Calculated properties

r²SCAN+U run on (NH4)2NaVF6 (C2/m) finished: spontaneous magnetization = 0.16 T